First-principles data

In₄BP₅ (space group R3m, rhombohedral) by PET-OMAD-S (machine-learned potential) → formation energy 0.01 eV atom⁻¹
ReB₃ (space group R3̄m, rhombohedral) by LDA → formation energy -0.10 eV atom⁻¹
TaNbVSi₆ (space group P2, monoclinic) by rev-vdW-DF2 (remark: doubtful: it includes the strain energy of another functional's geometry) → formation energy -0.44 eV atom⁻¹
Li₂SiSe₃ (space group Cc, monoclinic) by r2SCAN → formation energy -1.01 eV atom⁻¹